First-principles data

TASK run on O vacancy with extra NH, near the a-HfO2/a-InGa3Zn2O8 interface, d_int = 0.7 Å (in a-InGa3Zn2O8, from interface #1) (remark: one site in one model; a metastable level in HSE06; the passivant doesn't stay bonded at the defect; includes a wider rearrangement of the stack; the same calculation in HSE06 missed its lab check) finished: transition level above valence band of amorphous InGa3Zn2O8 (+5/+4) = 1.67 eV
harmonic transition-state theory on RPBE//rev-vdW-DF2 run on decomposition of N2O* to NO* + N* on the (110) surface of molybdenum precovered with ethylbenzene at 1.7 molecules per square nanometer, 1.75 nm² cell, PhEt: ethylbenzene (remark: it may split as it lands; the search may have missed a lower arrangement of the layer) finished: log10 of the forward rate constant in s⁻¹ (200 °C) = 9.2, log10 of the forward rate constant in s⁻¹ (300 °C) = 9.9, log10 of the forward rate constant in s⁻¹ (400 °C) = 10.4
RPBE//r2SCAN+rVV10 run on Rh(100) surface carrying 7.0 adsorbed fluorine atoms per nm², with no termination before adsorption, reaction F(g) → F(surface), 1.15 nm² surface cell (remark: r2SCAN+rVV10 missed its lab check) finished: mean reaction energy (from zero up to this coverage) = -3.41 eV
LAK on r2SCAN geometries run on amorphous indium-gallium oxide (1:1 In:Ga), O atom (bonded to 2 In and 1 Ga at 1.93 to 2.12 Å), undefected host, quenched structure no. 5 (remark: such values missed their lab check; a learned potential made the glass) finished: quadrupole coupling C_Q of ¹⁷O = 2.27 MHz
rev-vdW-DF2 run on elementary step Zn(C2H5)Cl* + * → ZnCl* + C2H5* on Ir(111) (remark: this method puts whole depositions too far uphill; a bond is so stretched that an adsorbate may be little more than its pieces) finished: reaction energy (each species adsorbed separately) = -0.64 eV
rev-vdW-DF2 with HSE06 band edges run on wurtzite ZnO (P63mc), P on O's site, with the pure elements as reservoirs (remark: an unsure finite-size correction; not checked against measurements) finished: formation energy with Fermi level in mid gap = 4.42 eV, most stable charge with Fermi level in mid gap = 3 e
DFT-r2SCAN run on amorphous indium-gallium oxide (2:1 In:Ga), In atom (bonded to 5 O; 2.86 Å from the defect) at an O vacancy holding two H (charge +2; as one H on metal and a hydroxyl; the missing O was bonded to 2 In and 2 Ga; nearest metals Ga at 1.9 Å, In at 2.2 Å, In at 2.3 Å, Ga at 3.3 Å and Ga at 3.5 Å) (remark: not checked against measurements; a learned potential made the glass; without the cell's charged background, about 0.2 eV higher per unit of positive charge; with the core hole its sign may differ) finished: initial-state In 1s binding-energy shift (relative to its element's mean in the defect-free film) = 0.03 eV, initial-state In 1s binding-energy shift (relative to the same atom without the defect) = 0.19 eV
DD-PBE0 on HSE06 geometries run on C (Fd-3m), Mg on C's site next to S on C's site, charge -1, spin 1/2, about Cs symmetry, nucleus: Mg with 9 C at 1.80 to 2.34 Å and 1 S at 2.12 Å, part of the defect, 2.12 Å from the atom with the most spin (remark: this charge is never the stable one; probably depends on the cell's size) finished: quadrupole coupling eQVzz/h of ²⁵Mg = 32.6 MHz, net spin on the atom (in its Voronoi cell) = 0.002 electrons
DFT-r2SCAN run on amorphous gallium-zinc oxide (1:1 Ga:Zn), O atom (bonded to 1 Ga and 3 Zn; to 1 Ga and 2 Zn without the defect; 3.30 Å from the defect) at interstitial H (charge -1; as a hydroxyl; nearest metals Zn at 2.4 Å, Zn at 2.4 Å, Zn at 2.5 Å, Zn at 2.6 Å and Ga at 2.7 Å) (remark: such values missed their lab check; a learned potential made the glass; metals trap two of the electrons; includes a lasting rearrangement of the glass) finished: quadrupole coupling C_Q of ¹⁷O = -2.58 MHz, field-gradient asymmetry η = 0.76
DFT-PBEsol run on lone Sb ad-atom on Ta(100) (remark: not checked against measurements) finished: adsorption energy from the free atom (negative if bound) = -5.832 eV
r2SCAN on HSE06 geometries run on HfO2 (hafnium oxide) (Pca2_1), defect pair of Ti at the Hf position and H at an interstitial site, charge -2, spin 1/2, about C1 symmetry, nucleus: Hf with 7 O at 2.05 to 2.29 Å, 3.39 Å from the atom with the most spin (remark: the electron may be partly the host's own) finished: net spin on the atom (in its Voronoi cell) = 0.004 electrons
DFT-HSE06 run on Si-centred dangling bond with C₃ back-bonds near the nitrogen-incorporated SiO2/4H-SiC polar-face interfaces, 0.7 Å into the 4H-SiC from interface 1, the Si face, (0001), of 4H-SiC against nitrided SiO2, total charge 0, reaction: Si-F + H2O → Si-OH + HF (remark: one path at one site in one model; an end point may not be fully relaxed; the path dips below its start; not checked against measurements) finished: forward barrier = 1.19 eV, reaction energy (final less initial state) = -0.35 eV
r2SCAN+rVV10 run on originally bare a-Al2O3 slab with 9.9 S atoms/nm² substituted on O sites, 1.11 nm² surface cell (remark: a rebuilt layer, which a real surface needn't reach; one patch of a glass that a learned potential made; the slab may be too thin) finished: mean Bader charge before the modification (lifted surface Al bonded to 3 S of the added atoms) = 2.58 e, mean Bader charge after the modification (lifted surface Al bonded to 3 S of the added atoms) = 2.43 e, mean length of the intact back bonds to O before the modification (lifted surface Al bonded to 3 S of the added atoms) = 1.865 Å, mean length of the intact back bonds to O after the modification (lifted surface Al bonded to 3 S of the added atoms) = 1.845 Å
DFT-r2SCAN run on an extra Ni atom in amorphous Ta3N5, charge +2, mean over cells (remark: a learned potential made the glass) finished: Bader charge of Ni (at the transition state of migration) = 0.76 e, net spin moment (at the transition state of migration) = 1 μB, distance from Ni to its nearest atom (at the transition state of migration) = 1.83 Å, strain energy of the glass (at the transition state of migration) = 2.12 eV
RPBE on rescaled rev-vdW-DF2 geometries run on outward diffusion of N at the Si-terminated tetragonal WSi2(112) surface, the most weakly bound atom of an adsorbed layer of 9.7 N atoms/nm² (8 per cell), with the others left on the surface, from its most stable site 2.15 to 4.3 Å deep to that up to 2.15 Å deep (remark: not checked against measurements; the layer reconstructs the surface, and other reconstructions may be lower) finished: overall barrier (without zero-point energy) = 0.76 eV
DD-r2SCAN run on cubic Y2O3 (Ia-3), Ca on Y's site next to Si on Y's site, in its lowest form at each charge (remark: not checked against measurements) finished: lowest principal value of the elastic dipole (positive if it expands the crystal) (charge 0) = -13.1 eV, middle principal value of the elastic dipole (positive if it expands the crystal) (charge 0) = -10.1 eV, highest principal value of the elastic dipole (positive if it expands the crystal) (charge 0) = -7.2 eV
PBEsol ΔSCF on r2SCAN+rVV10 geometries run on bare CoSi2(111), ending in a Si-Co-Si trilayer, O atom (bonded to H and C, and to Si of the surface) of intact adsorbed tBuOH, coverage 0.91 per nm² (remark: its lab check passed, but had no case like this) finished: core-level O 1s binding energy (from the Fermi level, calibrated to one measured line) = 533.47 eV
DFT-HSE06 run on Si vacancy decorated with 4 H atoms near the SiO2/Si(001) interface, model 2, in the silicon, 2.7 Å away from interface 1 (remark: one site in one model; shallow levels aren't counted) finished: stable charge across the gap of Si = 0.00 e
DFT-HSE06 run on V_O with 2 Al replacing 2 adjacent Hf near the a-HfO2/a-InGaZnO4 interface, d_int = 5.7 Å (in a-HfO2, from interface #1) (remark: one site in one model; shallow levels aren't counted; the defect moves or rebonds away from this site; includes a wider rearrangement of the stack) finished: stable charge with the Fermi level at the VBM of amorphous InGaZnO4 = 4 e, stable charge with the Fermi level at the CBM of amorphous InGaZnO4 = 0.00 e
r2SCAN+rVV10 run on Ti on Se's site in free-standing monolayer InSe finished: most stable charge with Fermi level in mid gap = 0.00 e
optB86b-vdW on r2SCAN geometries run on RhSi (rhodium silicide) (Pnma), Os at the Rh position (remark: not checked against measurements) finished: solution energy (against bulk Os and bulk Rh) = 1.02 eV
r2SCAN+rVV10 run on (101)-oriented alpha-cristobalite SiO2 with 4.9 Q3 Si-OH surface sites per nm², loss peak (mostly the symmetric C-H stretch of CH3 bonded to Si) in the infrared difference spectrum (after less before, reacting groups only, field normal to the surface, 20 cm-1 line width) of the step O-SiMe3* + ZrCl4 → O-ZrCl3* + SiMe3Cl (earlier: SiMe3(NMe2) binds at O-H and loses NMe2 as HNMe2), cell area 1.6 nm² (remark: such values missed their lab check in r2SCAN+rVV10; the product may have lower forms) finished: harmonic wavenumber = 3010 cm-1
DFT-HSE06 run on an N vacancy with added 2 H near the interface of Si2N2O on Si(001), 0.2 Å into the Si from interface 1 (remark: one site in one model; not checked against measurements) finished: binding energy (positive if bound) relative to 2 free H atoms (charge 0 before and after) = 4.91 eV, binding energy (positive if bound) relative to 2 free H atoms (charge -1 before and after) = 4.68 eV, binding energy (positive if bound) relative to 2 free H atoms (Fermi level at the CBM of Si) = 4.68 eV
DFT-r2SCAN run on AlN (aluminum nitride), defect pair of B at the Al position and the N self-interstitial, charge +1, Cs symmetry, atom: the defect's B, with 4 N as neighbours (remark: the ground state's spin is unsure) finished: on-site force constant (stiffest axis, with all other atoms held) = 20.1 eV/Å², on-site force constant (middle axis, with all other atoms held) = 18.2 eV/Å², on-site force constant (softest axis, with all other atoms held) = 17.3 eV/Å²
DFT-r2SCAN run on amorphous Ga2O3, Ga atom (neighbours O at 1.90, 1.94, 1.96, 1.96 and 1.98 Å; nearest metal Ga at 2.88 Å; 2.7 Å from the defect) at an O vacancy (charge +2; the missing O was bonded to 4 Ga; nearest metals Ga at 2.0 Å, Ga at 2.1 Å, Ga at 2.5 Å, Ga at 2.7 Å and Ga at 3.1 Å) (remark: not checked against measurements; a learned potential made the glass; without the cell's charged background, about 0.2 eV higher per unit of positive charge; with the core hole its sign may differ) finished: initial-state Ga 1s binding-energy shift (relative to its element's mean in the defect-free film) = 0.23 eV, initial-state Ga 1s binding-energy shift (relative to the same atom without the defect) = 0.34 eV
DFT-HSE06 run on m-ZrO2, defect pair of Al at the Zr position and N at the O position, charge +3, spin 1/2, on the O site with 3 Zr at a mean 2.09 Å, about C1 symmetry, nucleus: O with 1 N at 1.30 Å and 2 Zr at 2.18 to 2.40 Å, 1.3 Å from the atom with the most spin finished: principal ¹⁷O hyperfine value (smallest in size) = 16.3 MHz, principal ¹⁷O hyperfine value (middle in size) = 18.5 MHz, principal ¹⁷O hyperfine value (largest in size) = -110 MHz, core-polarization part of the isotropic ¹⁷O hyperfine coupling = 33.6 MHz
TASK run on a Ga vacancy near the interface of SiO2 on GaN(1-100), 4.3 Å into the GaN from interface 2, at a site bonded to 4 N (remark: one site in one model; the same calculation in HSE06 missed its lab check) finished: effective correlation energy U (charge -1) = 0.53 eV, effective correlation energy U (charge -2) = 0.55 eV
LAK on r2SCAN geometries run on amorphous gallium-zinc oxide (1:2 Ga:Zn), O atom (bonded to 1 Ga and 3 Zn; 3.29 Å from the defect) at interstitial H (charge +1; as a hydroxyl; nearest metals Zn at 2.3 Å, Zn at 2.4 Å, Ga at 2.5 Å, Zn at 2.5 Å and Zn at 2.5 Å) (remark: such values missed their lab check; a learned potential made the glass) finished: quadrupole coupling C_Q of ¹⁷O = -2.55 MHz
r2SCAN on r2SCAN+rVV10 geometries run on a free-standing (010) film of 8 cation layers cut from polar orthorhombic (Pca21) Hf0.5Zr0.5O2, polar axis c, Hf and Zr in alternate planes, with 2 H2O taken up on each face per 27 Å² cell (remark: not checked against measurements) finished: energy relative to the bulk monoclinic (P21/c) phase and free H2O at 0 K = 18.5 meV per cation
harmonic transition-state theory on r2SCAN+rVV10//rev-vdW-DF2 run on reaction Ru(C2H5)Cp(CO)2* + O* → Ru(cyclo[CCHCHCHCH])(C2H5)(CO)2* + OH* on Ru(0001) precovered with 7.5 O per nm², surface cell area 1.59 nm² (remark: the same calculation in rev-vdW-DF2 missed its lab check on clean surfaces' barriers; an adsorbed state may be short-lived; may be too fast, as any rise to the separated fragments isn't counted) finished: log10 of the forward rate constant in s⁻¹ (200 °C, per site at unit coverages) = 4.9, log10 of the forward rate constant in s⁻¹ (300 °C, per site at unit coverages) = 6.2, log10 of the forward rate constant in s⁻¹ (400 °C, per site at unit coverages) = 7.2
HSE06 ΔSCF on r2SCAN geometries run on GaAs (gallium arsenide), Bi at the Ga position, charge 0, atom: As with 3 Ga at 2.42 to 2.43 Å and 1 Bi at 2.79 Å, 2.8 Å from the defect (remark: such values missed their lab check; one k-point can split like atoms by about 0.3 eV) finished: core-level As 3d binding-energy shift (relative to the perfect crystal) = -0.40 eV
DFT-HSE06 run on diamond-cubic Ge (Fd-3m), As on Ge's site next to interstitial F, at the measured lattice, charge 0, C3v symmetry, local vibrational mode: the only one, mainly a stretch of Ge-F (remark: the cell may be too small) finished: harmonic wavenumber (64-site cell, one k-point) = 337 cm-1